Simulation summary

free-standing (112) slab of tetragonal (P42/nmc) Hf0.5Zr0.5O2 with 8 cation layers, alternating Hf/Zr planes, coverage of 1 O_ads (peroxo) per 37 Å² per side, indexed to a 3.6 × 3.6 × 5.2 Å cell
functional: r2SCAN+rVV10
remark: not checked against measurements
surface stress along the cell's 5.06 Å edge (positive if tensile): -0.72 N/m
surface stress perpendicular to the cell's 5.06 Å edge (positive if tensile): 6.57 N/m
magnitude of the shear surface stress along the cell's 5.06 Å edge: 0.03 N/m